First-principles data

Ca<sub>2</sub>Ge<sub>2</sub>Ru [C2/m] was studied in r²SCAN, where its mean interband ε2 from 800 to 2500 nm equals 19.